Calculated properties

When AgLa₂LiO₂S₂ in P4̄m2 is calculated with r2SCAN, the hole effective mass m_h* in the (001) plane is 0.72 m_e and the hole effective mass along [001] is 2.4 m_e.

When InLi₂Te₄Tl in I4̄ is calculated with r2SCAN+rVV10, the hole effective mass m_h* in the (001) plane is 0.72 m_e and the hole effective mass along [001] is 0.69 m_e.